Calculated properties

Q: What does derived from AMSET without the carriers' screening of phonons (r2SCAN's bands fitted to HSE06's, with spin-orbit coupling), and from the phonons' Boltzmann equation (r2SCAN) give for TlScSe2 (space group R-3m) (temperature: 300)?
A: The peak n-type ZT at 900 K with the lattice thermal conductivity scaled from 300 K is 1.50.